Calculated properties

## wurtzite AlN (space group P63mc), W on Al's site, charge +2, 1 unpaired electron, no free-carrier scattering, 1e20 defects/cm³
HSE06 (partly with r2SCAN force constants) + T-matrix and Boltzmann transport results
remark: the same calculation in r2SCAN missed its lab check on dopants that give free carriers; leaves out scattering by the defect's spin or reorientation; from a small supercell, whose images affect the defect strongly; the force constants are rough
average mass-only phonon-defect scattering rate at 2 THz: 7.4 ns⁻¹
average mass-only phonon-defect scattering rate at 3 THz: 130 ns⁻¹
average mass-only phonon-defect scattering rate at 4 THz: 530 ns⁻¹
average mass-only phonon-defect scattering rate at 6 THz: 87 ns⁻¹
average mass-only phonon-defect scattering rate at 8 THz: 58 ns⁻¹
average mass-only phonon-defect scattering rate at 12 THz: 76 ns⁻¹

## cubic diamond (C), Be substitutional, charge state +1, 3 unpaired electrons, free-carrier scattering neglected, defect concentration 1 × 10²⁰ cm⁻³
r2SCAN + T-matrix and Boltzmann transport results
remark: this method missed its lab check on dopants that give free carriers; leaves out scattering by the defect's spin or reorientation
average mass-only phonon-defect scattering rate at 4 THz: 0.0026 ns⁻¹
average mass-only phonon-defect scattering rate at 6 THz: 0.014 ns⁻¹
average mass-only phonon-defect scattering rate at 8 THz: 0.044 ns⁻¹
average mass-only phonon-defect scattering rate at 12 THz: 0.25 ns⁻¹
average mass-only phonon-defect scattering rate at 16 THz: 1.2 ns⁻¹
average mass-only phonon-defect scattering rate at 24 THz: 5.5 ns⁻¹

## ZnInGaO$_{4}$ (space group No. 160), B at the Zn position, ordered approximant, net defect charge +1 e, 1×10²⁶ defects/m³, e-ph scattering omitted
HSE06 (partly with r2SCAN force constants) + T-matrix and Boltzmann transport results
remark: the same calculation in r2SCAN missed its lab check on dopants that give free carriers; the real, disordered material conducts heat much less well
average mass-only phonon-defect scattering rate at 1.5 THz: 0.29 ns⁻¹

## beta-Si$_{3}$N$_{4}$ (space group No. 176), Ir at the Si position, [defect] = 1×10²⁰ cm⁻³, q = +1, ignoring scattering from mobile carriers
PBEsol (partly with r2SCAN force constants) + T-matrix and Boltzmann transport results
remark: the same calculation in r2SCAN missed its lab check on dopants that give free carriers; this method makes the pure crystal's conductivity far too high
average mass-only phonon-defect scattering rate at 2 THz: 9.8 ns⁻¹
average mass-only phonon-defect scattering rate at 3 THz: 130 ns⁻¹
average mass-only phonon-defect scattering rate at 4 THz: 450 ns⁻¹
average mass-only phonon-defect scattering rate at 6 THz: 130 ns⁻¹
average mass-only phonon-defect scattering rate at 8 THz: 79 ns⁻¹
average mass-only phonon-defect scattering rate at 12 THz: 66 ns⁻¹